detailed balance with unit sticking on optB88-vdW//rev-vdW-DF2 gives Ti(N(CH3)2)3Cp adsorbed on Si/Ti-terminated C54-TiSi2(131) (axes a < b < c) (remark: the same calculation in rev-vdW-DF2 missed its lab check on binding energies; some starts fell apart, so it may be short-lived) a log10 of the desorption rate constant in s⁻¹ (200 °C) of -2.5, a log10 of the desorption rate constant in s⁻¹ (300 °C) of 1.3 and a log10 of the desorption rate constant in s⁻¹ (400 °C) of 4.0.
detailed balance with unit sticking on rev-vdW-DF2 predicts that surface-bound CH3CHCH2 on silicon-terminated NiSi2(111) (remark: this method missed its lab check on binding energies) has a log10 of the desorption rate constant in s⁻¹ (200 °C) of 7.2, a log10 of the desorption rate constant in s⁻¹ (300 °C) of 9.0 and a log10 of the desorption rate constant in s⁻¹ (400 °C) of 10.3.